Calculated properties

Compound & Symmetry & Functional & Remark & Maximum directional electron effective mass [m_e] \\
\hline
CdVO3Cl & Pnma & r2SCAN+rVV10 & or more & 50 \\